[r²SCAN+rVV10] monoclinic TiSn3S4Se4 [#6], +3% uniaxial strain along [010], other dimensions held: mean NN distance = 2.578 Å, minimum first-shell distance around Ti = 2.419 Å, longest Ti–neighbour distance in the first coordination sphere = 2.671 Å